Computed values

the reaction SiH3CH3* → SiH2CH3* + H* on Si-terminated NbSi2(10-12)
functional: harmonic transition-state theory on RPBE//rev-vdW-DF2
log10 k_fwd (s⁻¹) at 200 °C: 13.0
log10 k_fwd (s⁻¹) at 300 °C: 13.1
log10 k_fwd (s⁻¹) at 400 °C: 13.1
base-10 logarithm of the per-site reverse rate constant in s⁻¹ at 300 °C and unit coverages: 7.7
log10 of the reactive sticking coefficient at 300 °C: -2.9

gas-phase protolysis MoH2Cp2 + CH3OH → MoH(CH3O)Cp2 + H2
functional: transition-state theory with Eckart tunneling on ωB97M-V//ωB97X-D3(BJ)
remark: this method missed its lab check on rates
log10 of the reaction efficiency k/k_coll at 100 °C in the high-pressure limit: -35.7
log10 of the reaction efficiency k/k_coll at 200 °C in the high-pressure limit: -29.3
log10 of the reaction efficiency k/k_coll at 300 °C in the high-pressure limit: -25.1
log10 of the reaction efficiency k/k_coll at 400 °C in the high-pressure limit: -22.0

amorphous Ta2O5 surface bearing 4.7 OH groups per nm², tricarbonyl(trimethylenemethane)ruthenium adsorbed on a full inhibitor layer of bis(dimethylamino)dimethylsilane (bound by SiMe2(NMe2)2 + H* → SiC4H12N* + C2H7N; 3.1 per nm²), less one molecule per cell,, 1.27 nm² surface unit cell
functional: optB88-vdW//r2SCAN+rVV10
remark: not checked against measurements; one patch of a glass that a learned potential made; the slab has a lower form
molecular ΔE_ads (negative for binding): -0.70 eV

amorphous Al2O3 surface bearing 7.2 OH groups per nm², reaction O-H* + AlMe3 → O-AlMe2* + CH4 (AlMe3 = trimethylaluminium) at a full inhibitor layer of acetic acid (bound by AcOH + OH* → C2H3O2* + H2O; 5.4 per nm²), less one molecule per cell,, 1.11 nm² surface unit cell
functional: HSE06-D3(BJ)//r2SCAN+rVV10
remark: not checked against measurements; an unconfirmed saddle; one patch of a glass that a learned potential made; the reference layer relaxed to a lower form; the slab has a lower form
saddle-point energy relative to the isolated reactants: -0.39 eV
activation barrier from the adsorbed state: 1.08 eV
ΔE_TS = E_TS(with inhibitor) − E_TS(without inhibitor), best site on each surface: 1.06 eV

hexagonal SiC (P6_3mc), (1,3) single Shockley-type stacking fault on (0001), 4H, Zhdanov sequence towards the Si face, periodic images of the fault 50 Å apart
functional: TASK on r2SCAN geometries
remark: not checked against measurements
theoretical decrease in band gap: 0.186 eV
ΔE_VBM (E_VBM minus that of the perfect crystal): 0.016 eV
conduction-band-edge shift with respect to the defect-free crystal, ΔE_CBM: -0.170 eV

atomic Cl adsorbed on TiN(111), with a full layer of O in the places of the next N, surface concentration 1.08E14 cm-2
functional: RPBE
remark: an idealized termination; a bond of the surface opens
shortest bond from adsorbate Cl to surface Ti: 2.22 Å

C2* decomposition to 2 C* over Mo3Si(110) with Si termination
functional: RPBE//rev-vdW-DF2
activation energy from the adsorbed reactant: 1.66 eV

α-cristobalite SiO2(101) with 4.9 single silanols per nm², Br atom (bonded to Al; accepting an H bond from O; one of 2 alike) of intact adsorbed AlBr3, coverage 0.61 per nm²
functional: r2SCAN ΔSCF on r2SCAN+rVV10 geometries
remark: not checked against measurements
ΔBE(Br 3d5/2) vs. Br bonded to Al in AlBr3(g): -1.24 eV
initial-state Br 3d5/2 chemical shift referenced to Al-bonded Br in the free AlBr3 molecule: -0.59 eV
final-state effect on the Br 3d5/2 core-electron binding energy shift from Br bonded to Al in gaseous AlBr3: -0.65 eV